First-principles data

Within the study of a defect (r2SCAN, against HSE06's band edges), the fluorine interstitial in pyrochlore-type scandium disilicate is found to have a defect formation energy at mid-gap under the most favorable growth conditions of 3.44 eV and an interstitial formation energy at mid-gap (elemental reference) of 0.35 eV.